bare Pt(111) slab, reaction HfCp(NMe2)3 → C11H22HfN3* + H* (by C-H scission; HfCp(NMe2)3 = (cyclopentadienyl)tris(dimethylamido)hafnium), lateral cell area: 1.07 nm² / optB88-vdW//r2SCAN+rVV10 (remark: r2SCAN+rVV10 missed its lab check on barriers; its electronic state is in doubt) / barrier height measured from the adsorbed state: 0.98 eV / transition-state energy relative to the separated reactants: -1.72 eV
bare C54 TiSi2(001) surface, reaction HfCp(OMe)3 → Hf(OMe)3* + C5H5* (HfCp(OMe)3 = (cyclopentadienyl)trimethoxohafnium), lateral cell area: 1.57 nm² / rev-vdW-DF2//r2SCAN+rVV10 (remark: r2SCAN+rVV10 missed its lab check on barriers; a higher saddle may lie on the way; the saddle may be that of another motion; the slab has a lower form) / barrier height measured from the adsorbed state: 0.57 eV / transition-state energy relative to the separated reactants: -2.70 eV
α-cristobalite SiO2(101) surface with 4.9 NH2 groups per nm², reaction N-H* + MoOCl4 → N-MoCl4(OH)*, lateral cell area: 1.63 nm² / HSE06-D3(BJ)//r2SCAN+rVV10 (remark: r2SCAN+rVV10 missed its lab check on barriers; other bonds change too; the saddle may be that of another motion; the slab has a lower form; the surface is metastable, as it has a lower form) / barrier height measured from the adsorbed state: 1.59 eV / transition-state energy relative to the separated reactants: 0.23 eV
native oxide of molybdenum, modeled as amorphous MoO3 with 4.1 OH per nm², reaction O-H* + Ru(cymene)(chd) → O-Ru(chd)(cymene·H)* (Ru(cymene)(chd) = (1,3-cyclohexadiene)(p-cymene)ruthenium), lateral cell area: 1.46 nm² / HSE06-D3(BJ)//r2SCAN+rVV10 (remark: r2SCAN+rVV10 missed its lab check on barriers; a lower path may exist; a spin crossing wasn't calculated; a structure isn't fully relaxed; its electronic state is in doubt; one patch of a glass that a learned potential made) / barrier height measured from the adsorbed state: 1.85 eV / transition-state energy relative to the separated reactants: 0.04 eV
bare TiN(100) surface, reaction [C8H17S]* + Ru(tmm)(CO)3 → [C8H17S]Ru(tmm)(CO)2* + CO (Ru(tmm)(CO)3 = tricarbonyl(trimethylenemethane)ruthenium) at a full inhibitor layer of 1-octanethiol (bound by OctSH → C8H17S* + ½ H2; 5.6 per nm²), less one molecule per cell,, lateral cell area: 1.78 nm² / optB88-vdW//r2SCAN+rVV10 (remark: not checked against measurements; from a constrained structure, not a true saddle; its electronic state is in doubt; the reference layer relaxed to a lower form) / barrier height measured from the adsorbed state: 3.43 eV
β-Si3N4(0001) with 6.0 OH and 6.0 NH per nm², carrying the product of Mo(cht)(CO)3 → Mo(cht)(CO)2* + CO, reaction Mo(cht)(CO)2* + H2 → Mo(cht)(CO)2(H2) (which leaves the surface), lateral cell area: 1.50 nm² / optB88-vdW//r2SCAN+rVV10 (remark: not checked against measurements; the precursor's own reaction is doubtful; the slab has a lower form) / barrier height measured from the adsorbed state: 0.67 eV / transition-state energy relative to the separated reactants: 0.57 eV / reaction energy with the products still adsorbed, referenced to the separated reactants: 0.14 eV / ΔE, separated reactants → separated products: 0.91 eV / E_des of the gaseous product: 0.77 eV
a-HfO2 with a surface OH coverage of 6.7 per nm², reaction C2H6ClOSi* + H* → C2H7ClOSi at a full inhibitor layer of dichlorodimethylsilane (bound by SiMe2Cl2 + H* → SiC2H6Cl* + HCl; 3.3 per nm²), lateral cell area: 1.19 nm² / ωB97M-V//r2SCAN+rVV10 (remark: r2SCAN+rVV10 missed its lab check on layers' densities and losses; one patch of a glass that a learned potential made; the saddle may be that of another motion) / activation energy: 0.80 eV / maximum activation energy from any minimum along the reaction path: 0.89 eV
Mo(110), with half a layer of O in threefold hollows (2×1), reaction Hf(NEtMe)4 → C12H31HfN4* + H* (by C-H scission, on the surface's metal atoms; Hf(NEtMe)4 = tetrakis(ethylmethylamido)hafnium), 1.12 nm² cell / optB88-vdW//r2SCAN+rVV10 (remark: r2SCAN+rVV10 missed its lab check on barriers; crowded by its periodic images; other bonds change too) / barrier height measured from the adsorbed state: 0.35 eV / transition-state energy relative to the separated reactants: -2.33 eV
bare cubic TaN(100), distorted, reaction Ru(EtCp)(dmpd) → C14H19Ru* + H* (by C-H scission, with the H going to the surface's N; Ru(EtCp)(dmpd) = (2,4-dimethylpentadienyl)(ethylcyclopentadienyl)ruthenium), 1.54 nm² cell / r2SCAN+rVV10 (remark: this method missed its lab check on barriers; a higher saddle may lie on the way; a structure isn't fully relaxed; crowded by its periodic images; its electronic state is in doubt; the adsorbed molecule has a nearly broken bond; the ideal slab's distortion is peculiar to this cell) / barrier height measured from the adsorbed state: 1.67 eV
hydrogen-terminated silicon (110) surface with one H atom on each topmost Si, reaction Si-H* + MoO2Cl2 → Si-MoO2Cl* + HCl, lateral cell area: 1.25 nm² / optB88-vdW//r2SCAN+rVV10 (remark: r2SCAN+rVV10 missed its lab check on barriers; a higher saddle may lie on the way; a spin crossing wasn't calculated; an unconfirmed saddle) / barrier height measured from the adsorbed state: 1.77 eV / transition-state energy relative to the separated reactants: 1.32 eV
bare NiAl(110) surface, reaction MoF6 → MoF5* + F*, lateral cell area: 0.92 nm² / RPBE//r2SCAN+rVV10 (remark: r2SCAN+rVV10 missed its lab check on barriers; a higher saddle may lie on the way; a lower path may exist; other bonds change too; the adsorbed molecule has a nearly broken bond) / barrier height measured from the adsorbed state: 0.02 eV
bare CoSi2(111), ending in a Si-Co-Si trilayer, reaction aniline → NHPh* + H* (by N-H scission), 1.10 nm² cell / RPBE//r2SCAN+rVV10 (remark: r2SCAN+rVV10 missed its lab check on barriers) / barrier height measured from the adsorbed state: 1.02 eV / transition-state energy relative to the separated reactants: 0.97 eV
bare W(110) slab, reaction SiMe2(tBu)(NMe2) → SiMe2(tBu)* + NMe2* (SiMe2(tBu)(NMe2) = (tert-butyl)(dimethylamino)dimethylsilane), lateral cell area: 1.13 nm² / RPBE//r2SCAN+rVV10 (remark: r2SCAN+rVV10 missed its lab check on barriers) / barrier height measured from the adsorbed state: 1.35 eV / transition-state energy relative to the separated reactants: 2.15 eV
bare Co(0001) slab, reaction MoCl5 → MoCl5* (between the inhibitors) at a full inhibitor layer of butylphosphonic acid (bound by BuPO3H2 → PC4H10O3* + ½ H2; 5.4 per nm²), less one molecule per cell,, lateral cell area: 1.47 nm² / rev-vdW-DF2//r2SCAN+rVV10 (remark: not checked against measurements; the adsorbed precursor is ionized, so this holds only at about one per cell; the inhibitors move aside, over an unknown barrier; the top may be a constrained point on the way into the layer) / barrier height measured from the adsorbed state: 1.46 eV
native W oxide modelled as amorphous WO3 at an OH density of 4.1 nm⁻², after the reaction O-H* + MoOCl4 → O-MoOCl3* + HCl, reaction MoOCl3* + H2 → MoHOCl2* + HCl, lateral cell area: 1.46 nm² / optB88-vdW//r2SCAN+rVV10 (remark: not checked against measurements; one patch of a glass that a learned potential made; the precursor's own reaction is doubtful; the reference surface relaxed to a lower form) / barrier height measured from the adsorbed state: 1.47 eV / transition-state energy relative to the separated reactants: 1.33 eV / reaction energy with the products still adsorbed, referenced to the separated reactants: 0.85 eV / ΔE, separated reactants → separated products: 1.23 eV / E_des of the gaseous product: 0.38 eV
bare Ru(0001) slab, reaction [C5H14NSi]* + Hf(OiPr)4 → OiPr* + [C5H14NSi]Hf(OiPr)3* (Hf(OiPr)4 = tetraisopropoxohafnium) at a full inhibitor layer of (dimethylamino)trimethylsilane (bound by SiMe3(NMe2) → SiC5H14N* + ½ H2; 1.9 per nm²), lateral cell area: 1.57 nm² / r2SCAN+rVV10 (remark: not checked against measurements; an unconfirmed saddle) / barrier height measured from the adsorbed state: 2.14 eV
amorphous TiO2 at 4.1 OH·nm⁻² bearing the O-Ru(EtCp)* species left when Ru(EtCp)(NC4H4) reacts with O-H* and loses its pyrrolyl ligand as pyrrole, reaction Ru(EtCp)* + H2 → RuH* + EtCpH, lateral cell area: 1.46 nm² / rev-vdW-DF2//r2SCAN+rVV10 (remark: not checked against measurements; from a constrained structure, not a true saddle; one patch of a glass that a learned potential made) / barrier height measured from the adsorbed state: 1.60 eV / transition-state energy relative to the separated reactants: 1.41 eV
rutile SnO2(110) with 4.7 nm⁻² terminal OH and 4.7 nm⁻² bridging OH, reaction O-H* + Ru(tmm)(CO)3 → O-Ru(CO)3(tmm·H)* (Ru(tmm)(CO)3 = tricarbonyl(trimethylenemethane)ruthenium), lateral cell area: 1.29 nm² / rev-vdW-DF2//r2SCAN+rVV10 (remark: r2SCAN+rVV10 missed its lab check on barriers; a lower path may exist; other bonds change too; sensitive to the slab's thickness) / barrier height measured from the adsorbed state: 1.17 eV / transition-state energy relative to the separated reactants: 0.73 eV
a-Al2O3 with a surface OH coverage of 7.2 per nm², reaction SiMe2(NMe2)2 → SiMe2(NMe2)* + NMe2* (with one of the surface's OH pulled off it and onto the Si in the product's settled form, so that the unit has no bond to the surface; SiMe2(NMe2)2 = bis(dimethylamino)dimethylsilane), lateral cell area: 1.11 nm² / ωB97M-V//r2SCAN+rVV10 (remark: r2SCAN+rVV10 missed its lab check on barriers; one patch of a glass that a learned potential made; other bonds change too; the saddle covers only part of the step; the slab has a lower form) / barrier height measured from the adsorbed state: 1.79 eV / transition-state energy relative to the separated reactants: 0.27 eV
hydroxylated monoclinic ZrO2(-111), with 4.5 bridging OH per nm², carrying the product of O-H* + Ru(EtCp)(dmpd) → O-Ru(EtCp)* + Hdmpd, reaction Ru(EtCp)* + H2 → RuH(EtCp)* + H* (with that H on an atom that held the fragment), lateral cell area: 1.33 nm² / optB88-vdW//r2SCAN+rVV10 (remark: not checked against measurements; a barrierless path may exist; includes a rearrangement of the surface; the adsorbed and transition states count from slightly different forms of the surface; the reference surface relaxed to a lower form; the surface rearranged as it relaxed) / barrier height measured from the adsorbed state: 0.45 eV